Computed values

According to TASK, a Si vacancy near the interface of pseudomorphic Si0.5Ge0.5 on Si(001) (7.5 Å into the Si from interface 1, at a site bonded to 4 Si) (remark: one site in one model; the same calculation in HSE06 missed its lab check) has a (0/-1) charge transition level above the VBM of Si$_{0.5}$Ge$_{0.5}$ of 0.13 eV and a (-1/-2) charge transition level above the VBM of Si$_{0.5}$Ge$_{0.5}$ of 0.18 eV.
According to HISS, a near-interfacial silicon vacancy in a SiO$_2$/Si$_{0.5}$Ge$_{0.5}$ heterostructure ((001) orientation, Si$_{0.5}$Ge$_{0.5}$ strained in plane to match silicon) (2.2 angstroms inside the Si$_{0.5}$Ge$_{0.5}$ from interface 1, at a site with 2 Ge and 2 Si bonds) (remark: one site in one model; the same calculation in HSE06 missed its lab check) has a (-1/-2) charge transition level above the VBM of Si$_{0.5}$Ge$_{0.5}$ of 0.95 eV.
According to r2SCAN, the H interstitial near the interface between HfO$_2$/SiO$_2$ and Si$_{0.5}$Ge$_{0.5}$(001) strained to Si (0.6 Å into the amorphous SiO2 from interface 1, the upper (001) face of Si0.5Ge0.5 against SiO2, bonded to 1 Ge + 1 Si at charge +1, bonded to 1 Si at charge -1) (remark: one site in one model; its rebonding leaves an atom further out short of a bond; the same calculation in HSE06 missed its lab check) has a (0/-1) charge transition level above the VBM of Si$_{0.5}$Ge$_{0.5}$ of 0.19 eV.